Computed values

[transition-state theory on r2SCAN+rVV10] SiO2(101) (α-cristobalite, 4.9 single silanols/nm²), reaction Zn-O-H* + ZrCl4 → Zn-O-ZrCl3* + HCl (next cycle's ligand exchange; following O-H* + ZnMe2 → O-ZnMe* + CH4 and then O-ZnMe* + H2O → O-Zn(OH)* + CH4; the grafted Zn is bonded to one O and one OH of the surface), simulation box cross-sectional area: 1.63 nm2 (remark: this method missed its lab check on barriers; the products lie above the transition state): log10 of the rate constant (s⁻¹) for reaction from the adsorbed state at 100 °C = -1.6, log10 of the rate constant (s⁻¹) for reaction from the adsorbed state at 200 °C = 1.5, log10 of the rate constant (s⁻¹) for reaction from the adsorbed state at 300 °C = 3.6, log10 of the rate constant (s⁻¹) for reaction from the adsorbed state at 400 °C = 5.1
[transition-state theory on r2SCAN+rVV10] β-Si3N4(0001) (NH2: 6.0/nm², NH: 6.0/nm²), reaction NH2* + aniline → NHPh* + NH3 (surface group's replacement), simulation box cross-sectional area: 1.50 nm2 (remark: not checked against measurements): log10 of the rate constant (s⁻¹) for reaction from the adsorbed state at 100 °C = -16.1, log10 of the rate constant (s⁻¹) for reaction from the adsorbed state at 200 °C = -10.1, log10 of the rate constant (s⁻¹) for reaction from the adsorbed state at 300 °C = -6.2, log10 of the rate constant (s⁻¹) for reaction from the adsorbed state at 400 °C = -3.4
[transition-state theory on r2SCAN+rVV10] clean (110) surface of GaP, reaction Be (adatom) + Ga (top layer) → Be (top layer) + Ga (adatom) (an adatom's exchange into the top layer), slab model with a 1.25 nm² lateral cell (remark: not checked against measurements): log10(k/s⁻¹) at 400 °C = 9.5, log10(k/s⁻¹) at 550 °C = 10.1, log10(k/s⁻¹) at 700 °C = 10.5
[transition-state theory on r2SCAN+rVV10] hydroxylated (111) surface of bixbyite-type In2O3, bearing 3.4 bridging OH groups per square nanometre, reaction O-H* + SnCl4 → O-SnCl3* + HCl (first ligand exchange), slab model with a 1.78 nm² lateral cell (remark: this method missed its lab check on barriers; a lower path may exist; the products lie above the transition state): log10 of the rate constant in s⁻¹ from the adsorbed state at 100 °C = -4.5, log10 of the rate constant in s⁻¹ from the adsorbed state at 200 °C = -0.7, log10 of the rate constant in s⁻¹ from the adsorbed state at 300 °C = 1.8, log10 of the rate constant in s⁻¹ from the adsorbed state at 400 °C = 3.5
[transition-state theory on r2SCAN+rVV10] clean Ge(001)-(2×1) surface, reaction H2S(g) → SH* + H* (dissociative adsorption) at the two atoms of one dimer (bare Ge and bare Ge), slab model with a 2.56 nm² lateral cell (remark: this method missed its lab check on barriers): log10 of the rate constant in s⁻¹ from the adsorbed state at 300 °C = 10.1, log10 of the rate constant in s⁻¹ from the adsorbed state at 400 °C = 10.4, log10 of the rate constant in s⁻¹ from the adsorbed state at 500 °C = 10.6
[transition-state theory on RPBE//r2SCAN+rVV10] otherwise adsorbate-free AlSb(110) surface, reaction Cl* + H* → HCl(g) (recombinative desorption) at two bonded surface atoms (Al-Cl and Sb-H), slab model with a 1.61 nm² lateral cell (remark: r2SCAN+rVV10 missed its lab check on barriers): log10(k/s⁻¹) at 400 °C = 3.6, log10(k/s⁻¹) at 550 °C = 5.4, log10(k/s⁻¹) at 700 °C = 6.6
[transition-state theory on r2SCAN+rVV10] otherwise H-covered Si(110), reaction Ge2H6(g) → Ge2H5* + H* (dissociative adsorption) at two top atoms that face each other across a trough (bare Si and bare Si), 1.25 nm² cell (remark: this method missed its lab check on barriers; a barrierless path may exist): log10 of the rate constant in s⁻¹ from the adsorbed state at 800 °C = 12.1
[transition-state theory on ωB97M-V//r2SCAN+rVV10 with a CCSD(T) cluster correction] H/Si0.5Ge0.5(100)-(2×1) with 1 H on every dimer atom, reaction Si-H* + AlCl3 → Si-AlCl2* + HCl (ligand exchange on a hydrogen-ended surface), slab model with a 1.22 nm² lateral cell (remark: not checked against measurements; one random arrangement of the alloy; the products lie above the transition state): log10 of the rate constant in s⁻¹ from the adsorbed state at 300 °C = -1.3, log10 of the rate constant in s⁻¹ from the adsorbed state at 400 °C = 0.8